Computed values

According to AM05, a neutral Pt-on-Cr antisite in CrPt2Pd [P4/mmm] (32-atom cell) has a DOS within ~0.4 eV of E$_F$ of 1.208 states/eV per atom, a degree of spin polarisation around E$_F$ of 46.12 %, a total spin moment m$_s$ of the cell of 16.14 μ_B and a highest spin magnetic moment among all atomic sites of 2.611 μ_B.